First-principles data

[HSE] YFe4Si2 (space group P42/mnm), (100) surface, 7.0 Å film (remark: doubtful): work function Φ = 4.51 eV
[HSE] HfV2Ga4 (space group I4/mmm), (101) surface, 16.0 Å film: work function Φ = 4.63 eV
[WC] Ca₂ZnGa₆(110) (space group C2/m, #12), 20.1-Å-thick slab: work function Φ = 2.94 eV
[HSE] Pd₂AuBi₄(101̄1) (space group R3̄m, #166), 11.8-Å-thick slab: work function Φ = 4.17 eV
[HSE] Nb₂RuTe₄, (110) surface slab, ~11 Å thick, indexed on the ordered crystal's axes, outermost Te replaced by S: work function Φ = 4.68 eV
[HSE] Ta₂Al(101) (space group I4/mcm, #140), 13.9-Å-thick slab: work function Φ = 4.14 eV
[BEEF-vdW] zinc telluride(001) (space group Pmmn, #59), 8.6-Å-thick slab: work function Φ = 5.14 eV; vs lab value: ZnTe (cubic, F-43m): work function 5.43 eV (300 K)
[r²SCAN] BaIrGe(100) (space group P4/nmm, #129), 6.3-Å-thick slab: work function Φ = 2.38 eV
[r²SCAN] Ca₄Al₂N(110) (space group I4₁/amd, #141), 8.5-Å-thick slab: work function Φ = 2.74 eV
[HSE] Ti₂Pd₃Ag(110) (space group P4/mmm, #123), 8.0-Å-thick slab: work function Φ = 4.24 eV
[HSE] WTi₃C₄(100) (space group I4/mmm, #139), 4.3-Å-thick slab: work function Φ = 3.47 eV
[r2SCAN+D3(BJ)-ATM] Mg₅Bi(101̄0) (space group R32, #155), 6.4-Å-thick slab: work function Φ = 3.45 eV
[HSE12] Ti₂NbCN₂(001) (space group I4/mmm, #139), 12.8-Å-thick slab: work function Φ = 2.85 eV
[r²SCAN] Fe₂CoNi₃(100) (space group Cmmm, #65), 3.5-Å-thick slab: work function Φ = 4.57 eV
[HSE] ordered Hf₀.₈Zr₀.₂C(110) (space group I4/m, #87), 5.2-Å-thick slab (remark: doubtful): work function Φ = 3.76 eV
[HSE] Ta₄W₅(101̄0) (space group P3̄m1, #164), 7.8-Å-thick slab: work function Φ = 4.08 eV
[GGA-PBEsol] L10 CoNi(110), 6.9-Å-thick slab: work function Φ = 4.83 eV
[GGA-PBEsol] BaPdSn₃(100) (space group I4mm, #107), 7.3-Å-thick slab (remark: doubtful): work function Φ = 3.79 eV
[HISS] YPt₄Ge(001) (space group Pmma, #51), 6.8-Å-thick slab: work function Φ = 3.59 eV
[HSE03] Sc3BiTe2 (space group I4/mmm), (110) surface, 11.7 Å film: work function Φ = 3.47 eV
[r²SCAN] IrNiSi(110) (space group F4̄3m, #216), 7.7-Å-thick slab: work function Φ = 5.05 eV
[HSE12s] La₆Ag₅Al, (010) surface slab, parent-cubic {110} orientation, thickness of about 8 Å, with replacement of the outermost silver by magnesium: work function Φ = 3.46 eV
[GGA-PBEsol] Mg₂In₃(101̄1) (space group R3̄m, #166), 11.5-Å-thick slab: work function Φ = 3.78 eV
[HSE] LaY₂In₆(101̄0) (space group P6/mmm, #191), 22.1-Å-thick slab: work function Φ = 4.06 eV